Calculated properties

## AlCrV₂O₈ [C2/m]
r2SCAN+U results
net magnetic moment: 0.00 μB per atom

## Sr₂La [P4/nmm], (103) surface plane
DFT (r2SCAN) results
work function: 2.88 eV